DFT results

r²SCAN+U gives BaCr2RuO6 (P312) a formation energy from the elements of -1.93 eV per atom.
PBEsol predicts that Ni$_{4}$Pd$_{13}$Sn$_{3}$ (#123) has a formation energy from the elements of -0.29 eV per atom.
r²SCAN+U predicts that CuZn3Fe8O16 (P-4m2) has a formation energy from the elements of -1.62 eV per atom.
r²SCAN+rVV10 predicts that Fr3KPt2BiSb3 (P21/m) has a formation energy from the elements of -0.54 eV per atom.
r2SCAN predicts that Fe7Al (Im-3m) has a formation energy from the elements of -0.10 eV per atom.
r2SCAN gives Sr2TiSiO6 (P-1) (no spin) a formation energy from the elements of -3.24 eV per atom.
r²SCAN+U gives Mn3F10 (Cmmm) a formation energy from the elements of -2.62 eV per atom.
r²SCAN+rVV10 predicts that CuIn$_{3}$Te$_{5}$ (#4) has a formation energy from the elements of -0.38 eV per atom.